Within r2SCAN, a Ga atom (neighbours O at 1.81, 1.84 and 1.87 Å; H at 1.62 Å; nearest metal Zn at 3.13 Å; 1.6 Å from the defect) at an O vacancy holding one H (charge +1; as H on metal; the missing O was bonded to 1 In, 1 Ga and 1 Zn; nearest metals Ga at 1.6 Å, Zn at 2.1 Å, In at 2.5 Å, Zn at 3.0 Å and In at 3.6 Å) in low-density non-crystalline InGaZnO4 (mass density 5.24 g/cm³) (remark: such values missed their lab check; a learned potential made the glass; the sign means little, as η is near 1) is found to have a ⁷¹Ga QCC (C_Q) of 12.6 MHz and a quadrupolar asymmetry parameter ηQ of 0.99.